C14 TaV2
functional: DFT-r2SCAN
total DOS at the Fermi energy calculated with SOC: 0.78 per eV per atom
cohesive energy with SOC: 5.73 eV per atom

Sr3CrN4 (Pbca)
functional: DFT-r2SCAN
average QTAIM atomic volume of Sr: 18.2 Å³
average QTAIM atomic volume of Cr: 7.7 Å³
average QTAIM atomic volume of N: 18.5 Å³

Y3GaS (Cmcm)
functional: r²SCAN+rVV10
E_f: -1.3 eV per atom

Hf3Ga5 (Cmcm)
functional: DFT-r2SCAN
total DOS at the Fermi energy calculated with SOC: 0.35 per eV per atom

Mg4Ga5Al2 (P2/m)
functional: DFT-r2SCAN
E_f: -0.1 eV per atom

Cs2NaLiSe2 (Ibam)
functional: r²SCAN+rVV10
average QTAIM atomic volume of Cs: 39.0 Å³
average QTAIM atomic volume of Na: 9.6 Å³
average QTAIM atomic volume of Li: 4.1 Å³
average QTAIM atomic volume of Se: 45.8 Å³

Ac4CoBr5 (Immm)
functional: DFT-HSE06
theoretical band gap E_g: 0.0 eV

In2SnS5 (P1)
functional: r²SCAN+rVV10
energy above the convex hull: 169 meV/atom
E_coh: 3.53 eV per atom
density: 3.71 g/cm^3
SOC-corrected formation energy: -0.508 eV per atom

Ru2Sb2O7 (Fd-3m)
functional: DFT-r2SCAN
4d-projected electron count per Ru site in the occupied bands: 6.1
VBM-referenced center of mass of the occupied Ru 4d partial DOS: -2.47 eV
5s-projected electron count per Sb site in the occupied bands: 1.6
VBM-referenced center of mass of the occupied Sb 5s partial DOS: -7.72 eV
5p-projected electron count per Sb site in the occupied bands: 1.4
VBM-referenced center of mass of the occupied Sb 5p partial DOS: -5.52 eV

Ca2InIrO6 (P21/c)
functional: DFT-r2SCAN
conduction-band effective mass: 5.80 m_e

TeOF2 (Pca21)
functional: r²SCAN+rVV10
density of states effective mass for electrons: 0.91 m_e
N_c at room temperature: 2.2e+19 cm⁻³
energy separation to the next conduction band: 0.21 eV
effective mass of holes: 4.0 m_e
density of states effective mass of holes: 7.7 m_e
N_v at room temperature: 5.4e+20 cm⁻³

Y3InGe2 (Pnma)
functional: DFT-r2SCAN
DOS at the Fermi level: 0.40 per eV per atom